Ba3Lu2O7 (space group No. 139), under biaxial strain of +2% in the (110) plane | DFT (r2SCAN) | atomic volume 17.1 A^3/atom
Rb2TiCl4Br2 (space group No. 139) | DFT (PBEsol) | atomic volume 28.6 A^3/atom